formula; symmetry; system; functional; remark; result
gaseous NbEtF4⁻; -; doublet, anion of: ethyltetrafluoroniobium; ωB97X-D3(BJ); -; "Hirshfeld charge on the Nb atom 0.74 e; Hirshfeld charge on the ethyl ligand -0.30 e; least positive Hirshfeld charge on one F atom -0.39 e; most positive Hirshfeld charge on one F atom -0.33 e; Hirshfeld spin population on the Nb atom 0.83; Hirshfeld spin population on the ethyl ligand 0.04"
triclinic CuP10; P-1; -; RPBE//rev-vdW-DF2; not checked against measurements; harmonic enthalpy of formation at 298 K (from solid Cu and black phosphorus) -0.094 eV/atom
AlMe2Cl adsorbed on Pt(111), with a quarter layer of O in fcc hollows (2×2); -; coverage 0.94 per nm², intact; rev-vdW-DF2; "not checked against measurements; counts from the monomer, though the vapour can be largely dimers; at best metastable, as a reacted form is lower in r2SCAN+rVV10"; adsorption energy (negative if bound) -1.66 eV
gaseous Co(CO)3(NO); -; name: tricarbonyl(nitrosyl)cobalt; r2SCAN-D4//ωB97X-D3(BJ); not checked against measurements; "adiabatic ionization energy 8.75 eV; vertical electron affinity 0.70 eV; adiabatic electron affinity 1.45 eV; anion vertical detachment energy 2.11 eV"
SiO2/Si(111); -; model's 3 Si atoms bonded to three Si and one H in the Si in a stack; PBEsol on HSE06 geometries; "atoms' shifts narrowly missed their lab check; one small model of the interface; the frozen core made Si's shifts 12% too large in test molecules"; "mean initial-state Si 2p binding-energy shift (relative to the mean line inside the Si) -0.29 eV; lowest initial-state Si 2p binding-energy shift (relative to the mean line inside the Si) -0.38 eV; highest initial-state Si 2p binding-energy shift (relative to the mean line inside the Si) -0.23 eV"
Si adatom on the Si/Ta-terminated (110) surface of CuAl2-type Ta2Si; -; ideal cut, lowest-energy termination; r2SCAN + transition-state theory with r2SCAN vibrations; "this method missed its lab check on pure metals' adatoms; this ideal face wouldn't be stable in equilibrium"; log10 of the defect's own diffusion coefficient in cm²/s at 300 °C (along [001]) -11.6
non-crystalline AlF3; -; reaction Al* + 3 F* + 2 HCOOH(g) → Al vacancy + AlF(HCOO)2(g) + 2 HF(g) at a top Al atom (originally bonded to 5 F), 1.39 nm² cell; RPBE//r2SCAN+rVV10; "r2SCAN+rVV10 missed its lab check on which materials etch; one site of one small amorphous model"; overall reaction energy per atom removed 2.54 eV
gaseous GeEt⁺; -; singlet, cation of: ethylgermanium; ωB97X-D3(BJ); -; "Hirshfeld charge on the Ge atom 0.78 e; Hirshfeld charge on the ethyl ligand 0.22 e"
initially bare Si0.5Ge0.5(100), with buckled dimers (p(2×2)), after adsorbing 1.6 F per nm²; -; 1.23 nm² cell; r2SCAN+rVV10; one random arrangement of the alloy; "mean Bader charge before the modification (surface Si bonded to 1 F of the added atoms) 0.12 e; mean Bader charge after the modification (surface Si bonded to 1 F of the added atoms) 1.02 e; mean length of the intact back bonds to Ge, Si before the modification (surface Si bonded to 1 F of the added atoms) 2.390 Å; mean length of the intact back bonds to Ge, Si after the modification (surface Si bonded to 1 F of the added atoms) 2.426 Å"
amorphous Si3N4 with 4.3×10¹⁴ cm⁻² NH2 and 4.3×10¹⁴ cm⁻² NH; -; "reaction N-H* + Ru(EtCp)2 → N-Ru(EtCp)* + EtCpH (Ru(EtCp)2 = bis(ethylcyclopentadienyl)ruthenium) at a full inhibitor layer of acetic acid (bound by AcOH + NH2* → C2H3O2* + NH3; 4.3 per nm²), less one molecule per cell,, 1.16 nm² cell"; rev-vdW-DF2//r2SCAN+rVV10; "not checked against measurements; its edge-sharing tetrahedra may be unusually reactive; one patch of a glass that a learned potential made; the separated products may be too high; the slab has a lower form"; reaction energy (from the separated reactants to the separated products) 2.57 eV
amorphous SiO2 with 4.1×10¹⁴ OH/cm²; -; "reaction O-H* + Ru(tmm)(CO)3 → O-Ru(CO)3(tmm·H)* (Ru(tmm)(CO)3 = tricarbonyl(trimethylenemethane)ruthenium) at a full inhibitor layer of (tert-butyl)(dimethylamino)dimethylsilane (bound by SiMe2(tBu)(NMe2) + H* → SiC6H15* + C2H7N; 2.1 per nm²), 1.45 nm² cell"; rev-vdW-DF2//r2SCAN+rVV10; "not checked against measurements; from a constrained structure, not a true saddle; one patch of a glass that a learned potential made; the slab has a lower form"; "transition-state energy (relative to the separated reactants) 1.21 eV; activation barrier (from the adsorbed state) 1.79 eV; shift of the transition-state energy by the inhibitor (inhibited less uninhibited surface, each at its best site) 0.97 eV"
gaseous CrOBr3; -; name: tribromooxochromium; binary-encounter-Bethe (BEB) theory on Hartree-Fock orbitals with an ωB97M-V threshold; "not checked against measurements; its ionization threshold is unsure; Hartree-Fock's electronic state may differ from DFT's"; "peak total electron-impact ionization cross section 14.7 Å²; electron energy at the peak of the ionization cross section 71 eV"
a-InGaZnO4 at a low density of 5.53 g/cm³; -; "O atom (neighbours Ga at 1.81 Å (which has 4 O), Zn at 1.95 Å (5 O), In at 2.16 Å (5 O); 3.08 Å from the defect) at an O vacancy holding one H (charge +1; as H on metal; the missing O was bonded to 2 In, 1 Ga and 1 Zn; nearest metals Ga at 1.8 Å, In at 2.2 Å, In at 2.6 Å, Zn at 3.6 Å and Zn at 3.7 Å)"; LAK on r2SCAN geometries; "such values missed their lab check; a learned potential made the glass; includes a lasting rearrangement of the glass"; "quadrupole coupling C_Q of ¹⁷O 4.82 MHz; field-gradient asymmetry η 0.82"
monoclinic YAl3N4; Cm; C substitutional on Al, an ordered alloy, on the 2a site with 4 N neighbours at a mean 1.96 Å; HSE06; "the host's gap may be too narrow; this method missed its lab check"; "transition level above valence band (+1/-1) 2.61 eV; transition level below conduction band (+1/-1) 1.13 eV"
polar Pca2₁ Hf0.5Zr0.5O2 with cation-site La and anion-site F fractions of 3.12% and 1.56% respectively; -; stress-free, one quasi-random Zr16Hf15LaO63F cell; r2SCAN+rVV10; not checked against measurements; "Hill bulk modulus 213 GPa; Hill shear modulus 110 GPa"
gaseous CoF2Cl; -; name: chlorodifluorocobalt; ωB97X-D3(BJ); -; "Co-F distance (center to ligand) 1.722 Å; Co-Cl distance 2.084 Å; Cl-Co-F angle 119 degrees; F-Co-F angle 122 degrees"
O at the (11-22)[1-100] symmetric tilt grain boundary in hcp Ru; -; interstitial, 1.06 solute atoms per nm²; r2SCAN + Landauer transport; "this method missed its lab check on pure metals' clean boundaries; may not be converged"; "specific resistance added to the clean boundary's 0.075 fΩ m²; specific resistance 0.467 fΩ m²; mean electron reflection probability 44.0 %; Landauer conductance per area 0.9418 ×10¹⁵ S/m²"
CdF2(s); Fm-3m; etch reaction CdF2(s) + CH3COOH(g) → CdF(CH3COO)(g) + HF(g); RPBE//r2SCAN+rVV10; only r2SCAN+rVV10 has a lab check's verdict; overall reaction energy per atom removed 1.33 eV
gaseous Rh(OH); -; name: hydroxorhodium; binary-encounter-Bethe (BEB) theory on Hartree-Fock orbitals with an ωB97M-V threshold; "not checked against measurements; Hartree-Fock's electronic state may differ from DFT's"; "electron-impact ionization rate coefficient (Maxwellian electrons, kT = 2 eV) 3.5e-16 m³/s; electron-impact ionization rate coefficient (Maxwellian electrons, kT = 3 eV) 2.4e-15 m³/s; electron-impact ionization rate coefficient (Maxwellian electrons, kT = 5 eV) 1.3e-14 m³/s; electron-impact ionization rate coefficient (Maxwellian electrons, kT = 10 eV) 6.1e-14 m³/s"
tetragonal Y5Al3C4; P4/mbm; r2SCAN structure; HSE06 + Boltzmann transport with a constant mean free path; the same calculation in r2SCAN missed its lab check; "ordinary weak-field Hall coefficient at 295 K (negative if electron-like) (field along a) -4.15 ×10⁻¹⁰ m³/C; ordinary weak-field Hall coefficient at 295 K (negative if electron-like) (field along c) -14.5 ×10⁻¹⁰ m³/C; ordinary weak-field Hall coefficient at 295 K (negative if electron-like) (averaged over directions) -7.61 ×10⁻¹⁰ m³/C"
perovskite SrTiO3 with 1 La_Sr and 1 Li_Sr substitutions in 4 formula units; -; lowest arrangement found, stress-free, space group Cm, pseudocubic axes a ≤ b ≤ c; PBEsol; not checked against measurements; "lattice constant a 3.820 Å; lattice constant b 3.898 Å; lattice constant c 3.914 Å; volume per formula unit 58.26 Å³; mean bond angle at the anions that join octahedra 162.5 degrees; largest deviation of a cell angle from 90° 1.0 degrees"
tetragonal P42/nmc Hf0.5Zr0.5O2 with Y and W substituting 12.5% and 6.25% of the cations, respectively; -; stress-free, one quasi-random Hf13Zr13Y4W2O64 cell; PBEsol; "not checked against measurements; the tetragonal cell is distorted, and is tetragonal only on average"; "shortest edge of the pseudocubic cell 5.073 Å; middle edge of the pseudocubic cell 5.119 Å; longest edge of the pseudocubic cell 5.250 Å"
cubic Mo; Im-3m; isolated 0.67 nm thick (110) slab, 3 atomic layers, with 7.1 N atoms/nm² adsorbed in an ordered layer on the top face, 300 K, current along [1-1-1]; r2SCAN; not checked against measurements; "ballistic conductance per width 8.21 G₀/nm; ballistic conductance per cross-sectional area 0.951 ×10¹⁵ S/m²; ratio to the bulk's ballistic conductance per area 0.790; ratio to the bulk's conductivity (at the same constant relaxation time) 0.523; ratio to the clean film's ballistic conductance (along the same crystal direction) 0.611"
bond-scission step CH3C(O)2CHC(CH3)O(a) → acac(a) + O(a) on the Rh(111) slab; -; acac: acetylacetonate; rev-vdW-DF2; not checked against measurements; reaction energy (each species adsorbed separately) -0.90 eV